According to LDA, TiTaW2 [Cmm2, no. 35] has a vt (polycrystal) of 2.234 km s⁻¹ and a ΘD (elastic) of 297.3 K.

According to PET-MAD-S 1.6 (machine-learned potential), ScIn3Ga4N8 [P1, no. 1] has a vt (polycrystal) of 3.443 km s⁻¹ and a ΘD (elastic) of 484.0 K.

According to PET-OMat-S (machine-learned potential), SrEuSi3Ge [Imm2, no. 44] has a vt (polycrystal) of 2.557 km s⁻¹ and a ΘD (elastic) of 298.6 K.

According to PET-OMAD-S (machine-learned potential), Cs4SnTe3S [R3m, no. 160] has a vt (polycrystal) of 1.099 km s⁻¹ and a ΘD (elastic) of 102.2 K.

According to GFN1-xTB (tight binding), Al3GaP2As2 [Pm] has a vt (polycrystal) of 3.136 km s⁻¹ and a ΘD (elastic) of 372.3 K.

According to SevenNet-l3i5 (machine-learned potential), Mg2ZnCd3O6 [Cm] has a vt (polycrystal) of 2.323 km s⁻¹ and a ΘD (elastic) of 319.2 K.

At the MACE-MPA-0+D3(BJ) (machine-learned potential) level, MgZnAl4O8 [F-43m, no. 216] shows a vt (polycrystal) of 5.006 km s⁻¹ and a ΘD (elastic) of 783.5 K.

According to SevenNet-l3i5 (machine-learned potential), MgZn2CdO4 [Pm, no. 6] has a vt (polycrystal) of 2.502 km s⁻¹ and a ΘD (elastic) of 353.1 K.

At the r2SCAN level, HfGeO4 [Cmmm] shows a vt (polycrystal) of 3.933 km s⁻¹ and a ΘD (elastic) of 587.5 K.

At the SevenNet-l3i5 (machine-learned potential) level, La3Al2GaO9 [P-3m1] shows a vt (polycrystal) of 3.998 km s⁻¹ and a ΘD (elastic) of 588.7 K.

At the MACE-MPA-0 (machine-learned potential) level, SnCSi6 [Pm, no. 6] shows a vt (polycrystal) of 3.566 km s⁻¹ and a ΘD (elastic) of 439.7 K.

At the PET-MAD-S 1.6 (machine-learned potential) level, Cs3Bi2AsF18 [P-3, no. 147] shows a vt (polycrystal) of 1.192 km s⁻¹ and a ΘD (elastic) of 149.9 K.

At the PBE level, Na3LiBr2Cl2 [Cmm2] shows a vt (polycrystal) of 1.309 km s⁻¹ and a ΘD (elastic) of 141.2 K.

According to PBEsol, K4Na4AsPCl2 [Pm, no. 6] has a vt (polycrystal) of 1.850 km s⁻¹ and a ΘD (elastic) of 200.5 K.

According to SevenNet-0+D3(BJ) (machine-learned potential), Ba3Sr3PbSnO2 [P-4m2, no. 115] has a vt (polycrystal) of 1.826 km s⁻¹ and a ΘD (elastic) of 195.1 K.

At the PET-OMat-S (machine-learned potential) level, Sr4H4BrCl3 [I4mm, no. 107] shows a vt (polycrystal) of 2.471 km s⁻¹ and a ΘD (elastic) of 297.6 K.

At the PET-OMat-S (machine-learned potential) level, NaLiMgMn3O8 [R3m, no. 160] shows a vt (polycrystal) of 3.671 km s⁻¹ and a ΘD (elastic) of 547.6 K.

According to PET-OMat-S (machine-learned potential), Li6VPO8 [Pm, no. 6] has a vt (polycrystal) of 3.985 km s⁻¹ and a ΘD (elastic) of 602.9 K.

According to MACE-MPA-0 (machine-learned potential), Al3BNP3 [Amm2, no. 38] has a vt (polycrystal) of 4.250 km s⁻¹ and a ΘD (elastic) of 566.9 K.

At the SevenNet-0 (machine-learned potential) level, Ti2ZrRuO8 [Immm, no. 71] shows a vt (polycrystal) of 3.751 km s⁻¹ and a ΘD (elastic) of 556.7 K.

At the EAM (force field) level, Co4PdPtNi8 [P2/m, no. 10] shows a vt (polycrystal) of 2.562 km s⁻¹ and a ΘD (elastic) of 377.8 K.

According to PET-OMAD-S (machine-learned potential), ZrAsPS6 [Pm] has a vt (polycrystal) of 1.890 km s⁻¹ and a ΘD (elastic) of 212.8 K.

At the r2SCAN level, Si4SnGe3 [P-43m, no. 215] shows a vt (polycrystal) of 3.704 km s⁻¹ and a ΘD (elastic) of 430.3 K.

At the MACE-MPA-0+D3(BJ) (machine-learned potential) level, Na2BaMgPNO8 [P3, no. 143] shows a vt (polycrystal) of 3.263 km s⁻¹ and a ΘD (elastic) of 471.0 K.